Calculated properties

With HSE06 (relaxed in HSE06), we obtain for V_O–2H complex in low-density a-InGaZnO<sub>4</sub> (5.53 g/cm³) (remark: a learned potential made the glass; not checked against measurements) a σ(ΔE) over sites per H for vacancy filling from H<sub>2</sub>(g), q<sub>empty</sub> = 0, q<sub>filled</sub> = 0, E<sub>F</sub> = E<sub>CBM</sub> of 0.34 eV and a σ(ΔE) over sites per H for vacancy filling from H<sub>2</sub>(g), q<sub>empty</sub> = +2, q<sub>filled</sub> = 0, E<sub>F</sub> = E<sub>CBM</sub> of 0.38 eV.